formula  symmetry  system  functional  remark  surface energy per unit area [J/m^2]
CaH2PbO2Br2  Cm  (010) surface, 5.8 Å film  LDA  doubtful: it includes the strain energy of another functional's geometry  0.58